Q: What does r²SCAN give for Pt at the Ir position (site 2 of 3) in La4Ir3Ga (No. 25) (1 in 12)?
A: The lattice constant a is 4.056 Å, the lattice constant b is 4.433 Å, the lattice constant c is 11.12 Å, the mean distance from the doped site to its 9 nearest neighbours is 3.072 Å and the change in volume per atom is 0.305 %.

Task: estimate the r²SCAN result for Sr2CaAl9 (No. 166).
Answer: lattice constant a 5.747 Å and lattice constant c 27.07 Å

Measurements on ZnGeAs2 (chalcopyrite, I-42d) find a density of 5.32 g/cm³.
Task: estimate the r²SCAN result for zinc germanium arsenide (No. 40).
Answer: lattice constant a 8.039 Å, lattice constant b 8.010 Å, lattice constant c 11.27 Å, density 5.270 g/cm³, mean distance to the nearest neighbour 2.423 Å and mean distance from Ge to its 4 nearest neighbours 2.473 Å

Task: estimate the GGA-PBEsol result for FeRhNi6 (No. 123).
Answer: lattice constant a 5.007 Å and lattice constant c 3.511 Å